A (100) slab of TiAl4 (about 11 Å thick ({210} on the underlying cubic axes)) was studied in DFT-r2SCAN, where its D(E) averaged from about 0.2 eV below to about 0.2 eV above EF equals 0.481 states/eV per atom. Within DFT-PBE, the (010) Ge2NPO surface (No. 9) (12.4 Å film) is found to have an electron affinity χ of 4.31 eV. Within r2SCAN+SOC, Nb substituting for Ti (site 3 of 3) in HfTi3C2N2 (Pm) (1 in 12) (remark: doubtful: it includes the strain energy of another functional's geometry) is found to have an energy of substitution of 1.06 eV. the (010) ZnSiS3 surface (No. 9) (22.2 Å film) was studied in HSE06@PBE, where its electron affinity χ equals 3.93 eV.